Ga5AlN6 [C222], neutral Ga vacancy (site 1 of 3), 24-atom cell
functional: PBEsol+D3
remark: doubtful: the cell, or its vacuum, may be too small for this result
calculated widest band gap in the vicinity of the Fermi level: 1.112 eV
calculated E$_{LUMO}$ − E$_{HOMO}$: 0.304 eV

CsH$_{6}$AsC$_{2}$Se$_{2}$ [C2/c, no. 15], V$_{\mathrm{As}}^{×}$ defect, 48-atom cell
functional: HSE06
calculated widest band gap in the vicinity of the Fermi level: 1.738 eV
calculated E$_{LUMO}$ − E$_{HOMO}$: 1.738 eV
total magnetic moment per cell: 1 μB
maximum local spin moment: 0.295 μB

ordered MgIn$_{0.5}$Al$_{1.5}$O$_{4}$ [C2/m, no. 12], V$_{\mathrm{O}}^{×}$ defect (next to 1 Al), 28-atom cell
functional: CAM-B3LYP
calculated widest band gap in the vicinity of the Fermi level: 6.589 eV
calculated E$_{LUMO}$ − E$_{HOMO}$: 6.589 eV

Ruddlesden–Popper Sr3Ti2O7 [I4/mmm], Cd substituting for Ti, 1 in 8
functional: HSE06
remark: doubtful
calculated widest band gap in the vicinity of the Fermi level: 2.323 eV
total magnetic moment per cell: 0.500 μB
maximum local spin moment: 0.522 μB
lab value: undoped Sr3Ti2O7 (layered perovskite, I4/mmm): band gap 3.2 eV